Calculated properties

lutetium disilicate in C2/m, no. 12, S substitutional on O (site 3 of 3), 1/28 substitution by DFT-HSE06 -> energy of substitution 4.1 eV
δ′-Ti2N in I41/amd, Sr substituting for Ti, 1 in 20 by DFT-PBEsol -> electronic density of states near the Fermi level (within about 0.4 eV) 0.566 states/eV per atom
MgLa2YCo in P4/mmm, no. 123, neutral missing Y atom, 30 atoms per supercell by DFT-r2SCAN -> electronic density of states near the Fermi level (within about 0.4 eV) 1.073 states/eV per atom
CdMg3S3Se in Amm2, no. 38 by MS2 -> formation enthalpy -1.3 eV/atom